formula & system & theory & remark & ΔE$_{seg}$ (bulk Mo substitutional reference, negative = exothermic segregation) [eV] \\
\hline
Li at the bcc Mo Σ9 (114)[1$\bar{1}$0] symmetric tilt GB & substituting for Mo 3.4 Å from the boundary plane, one solute atom per 0.84 nm² & r2SCAN & this method missed its lab check & 0.24 \\